First-principles data

rev-vdW-DF2 gives the band of the symmetric C-H stretch of CH3 bonded to N (2 modes per cell) at the reacting site before the step O-H* + (O)2Hf(C5H5)(NMe2)* → (O)3Hf(C5H5)* + HNMe2 (earlier: HfCp(NMe2)3 binds at O-H and loses NMe2 as HNMe2, then the grafted group loses NMe2 as HNMe2 to another O-H) on SiO2 (amorphous, surface OH: 4.1 nm⁻²) (1.5 nm² cell) (remark: such values missed their lab check in r2SCAN+rVV10; one small patch, and a learned potential made the glass) an intensity-weighted band center in the harmonic approximation of 2875 cm-1.